DFT results

Q: What does GGA-PBEsol give for a (100)-oriented surface of ZrNbSn [I4/mmm] (8.0 Å slab)?
A: The surface formation energy is 2.13 J/m².

Task: estimate the HSE12+SOC result for the (110) surface of MgYPt2 [P4/mmm] (9.8 Å film).
Answer: DOS within ~0.2 eV of E$_{F}$ 0.258 states/eV per atom

Task: estimate the r²SCAN result for Sc$_{8}$As$_{4}$SbPSe$_{2}$ [C2/m].
Answer: calculated density 4.805 g/cm³, mean nearest-neighbor separation 2.723 Å, a-axis length 13.50 Å, b-axis lattice constant 7.800 Å, lattice parameter c 7.796 Å and conventional-cell β 125.3 °

Task: estimate the HISS result for CsIF$_{6}$ (cesium hexafluoroiodate(V)) [R-3].
Answer: calculated E$_{g}$ (direct) 5.814 eV

Task: estimate the r²SCAN result for the (100) surface of Zr2NbSi2 [P4/mbm] (10.3 Å film).
Answer: mean nearest-neighbor separation 2.593 Å, slab thickness d between the centres of the outermost atoms 8.988 Å and shortest nearest-neighbor distance 2.425 Å

Task: estimate the HSE result for the (10-11) surface of NiSn [P6/mmm] (8.3 Å film).
Answer: DOS within ~0.2 eV of E$_{F}$ 0.488 states/eV per atom

Q: What does SevenNet-0+D3(BJ) (machine-learned potential) give for Si-site Sb in SiS$_{2}$ (silicon disulfide) [P2$_{1}$/c] (1/12 substitution)?
A: The substitutional energy is 1.87 eV.

Task: estimate the DD-RSH-CAM result for orthorhombic copper zinc silicon selenide.
Answer: calculated widest band gap in the vicinity of the Fermi level 2.134 eV and calculated HOMO-LUMO gap 2.134 eV
Experiment gives Cu2ZnSiSe4 (Pmn21) a band gap of 2.2 eV (wurtz-stannite, indirect, E parallel to c, extrapolated to 0 K).

Task: estimate the MACE-MPA-0 (machine-learned potential) result for the (101) surface of BaLa2O2 [I4/mmm] (8.1 Å film).
Answer: surface formation energy 0.43 J/m²

Q: What does rMS-RPBEl give for a (110)-oriented film of LiNi$_{2}$Si (with a thickness of about 10 Å)?
A: The DOS within ~0.2 eV of E$_{F}$ is 0.543 states/eV per atom.

Q: What does DFT-LDA give for a (100)-oriented surface of YGe [Pnma] (11.8 Å slab)?
A: The WF is 2.74 eV.

Task: estimate the MACE-MPA-0 (machine-learned potential) result for Sr2Pb4Te3Se3 [C2/m].
Answer: isotropic shear modulus μ (Hill approximation) 20.80 GPa, Young's modulus (Voigt–Reuss–Hill average) 52.75 GPa, ω$_{max}$(Γ) of the simulation cell 160.5 cm-1, energy relative to the composition-weighted average of SrPb$_{2}$Te$_{3}$ and SrPb$_{2}$Se$_{3}$ in their P-3m1 forms 16.41 meV per atom, ν$_{VRH}$ 0.268 and polycrystalline P-wave velocity 3.136 km s⁻¹